[r²SCAN] NpCoTlS3 in Cmcm, orthorhombic: energy of formation = -1.18 eV per atom